First-principles data

r²SCAN ΔSCF on r²SCAN+rVV10 geometries gives a surface Co atom (bonded to 9 Co, and to Cl of the adsorbate; 0.1 Å above the adsorbate-free surface's top heavy atom; one of 6 alike) beside reacted AlCl3 (split into AlCl (on Co) and 2 × Cl (on Co)) on bare Co(0001) (coverage 1.19 per nm²) (remark: its lab check passed, but had no case like this; other products may be lower; about the mean of a spin-split line) a Co 2p3/2 CLS relative to the substrate component of -0.09 eV, an initial-state contribution to the Co 2p3/2 core-level shift relative to the substrate peak of -0.12 eV and a core-hole screening contribution to the Co 2p3/2 BE shift relative to the substrate signal of 0.03 eV.

PBEsol ΔSCF on r²SCAN+rVV10 geometries predicts that a surface Co atom (bonded to 2 H and 7 Si; 0.3 Å below the adsorbate-free surface's top heavy atom) beside reacted H2 (split into 2 × H (on Co and Si)) on bare CoSi2(111), ending in a Si-Co-Si trilayer (coverage 0.91 per nm²) (remark: its lab check passed, but had no case like this; other products may be lower) has a Co 2p3/2 CLS relative to the substrate component of 0.08 eV.